Calculated properties

Cu4F12Li3 [Im-3]; r2SCAN meta-GGA; mean atomic volume 11 Å³ per atom